Calculated properties

HfZrO4 [Pc], Ga on Hf's site next to Sc on Hf's site, an ordered alloy by HSE06 hybrid DFT → binding energy (positive if they attract) (Fermi level at mid-gap) -0.12 eV
monoclinic barium magnesium disilicate (0 0 1) surface, terminated by O over Ba and SiO, from the bulk band edges by r2SCAN meta-GGA → ionization energy 6.3 eV
tetragonal Ti2Pt2GaBi intermetallic [I-42d], (1 1 2) facet, terminated by GaBi over Pt, from the bulk band edges by HSE06 hybrid DFT → ionization energy 5.0 eV
hexagonal CdS (cadmium sulfide) [P63mc], (21-30) facet, terminated by CdS over CdS, from the bulk band edges by r²SCAN+rVV10 → ionization energy 6.4 eV; vs observed: CdS (phase not stated): ionisation energy = 7.26 eV (photothreshold)